Computed values

[r²SCAN] silicon (Si) (Fd-3m, #227), Cr_Si at the extrinsic Frank partial, Burgers vector 1/3⟨111⟩, line along ⟨110⟩, fault plane (111), core structure: 5/7 ring, with every atom fourfold, one defect per 15.4 Å of line: nearest-neighbor distance of Cr at the dislocation core, charge state 0 = 2.48 Å, Loewdin partial charge of the chromium atom at the dislocation core, for overall defect charge 0 = 0.74 e, local magnetic moment of Cr at the dislocation core, charge state 0 (Hirshfeld partitioning) = 3.54 μ_B, separation between the most favourable binding site and the centre of the dislocation core in charge state 0 = 1.7 Å, percentage excess in Voronoi volume, in the pristine core, at its preferred site in charge state 0 = 5.0 %
[r²SCAN] germanium (Ge) (Fd-3m, #227), chromium replacing germanium at the Shockley partial of 30° character, Burgers vector 1/6⟨112⟩, line along ⟨110⟩, glide plane (111), core structure: glide set, with its core atoms paired along the line, one defect per 16.1 Å of line: nearest-neighbour distance of Cr in the bulk, charge state -1 = 2.43 Å, Löwdin partial charge of Cr in the bulk for the -1 charge state = 0.81 e, Hirshfeld μ(Cr), bulk site, charge state -1 = 3.24 μ_B
[r²SCAN] gallium arsenide (GaAs) (F-43m, #216), Cr_Ga at the Ga core of the perfect 60° dislocation, Burgers vector 1/2⟨110⟩, line along ⟨110⟩, glide plane (111), core structure: glide set, with a 5/7 ring and a single period, one defect per 16.0 Å of line: nearest-neighbour distance of Cr in the bulk, charge state -1 = 2.46 Å, Löwdin partial charge of Cr in the bulk for the -1 charge state = 0.86 e, Hirshfeld μ(Cr), bulk site, charge state -1 = 3.57 μ_B